Simulation summary

bare Ru(0001) slab, surface Ru atom (bonded to 9 Ru, and to S of the adsorbate; level with the adsorbate-free surface's top heavy atom; one of 2 alike) beside the adsorbed product of the step EtSH → SEt* + H* (EtSH dissociates at a bond to H), coverage = 0.99/nm2 by r2SCAN on r2SCAN+rVV10 geometries (remark: the product may have lower forms) → Bader effective charge of ruthenium in the ground state 0.04 e, Ru Bader charge (core-hole state, incl. hole charge) -0.25 e